DFT results

Compound  Case  Theory  Remark  BE(C 1s) relative to E_vac of the surface prior to adsorption (single-line experimental calibration) [eV]
(101) surface of α-cristobalite SiO2 with a single-silanol density of 4.9 nm⁻²  C atom (in C10H23MoN3; bonded to 3 H and N) of the adsorbed product of the step O-Mo(NtBu)2(NMe2)* + O → O-Mo(NtBu)2(NMeCH2)* + OH (earlier: Mo(NtBu)2(NMe2)2 binds at O-H and loses NMe2 as HNMe2), at a coverage of 0.61/nm²  HSE06 ΔSCF on r²SCAN+rVV10 geometries  its lab check passed, but had no case like this; the product may have lower forms  291.97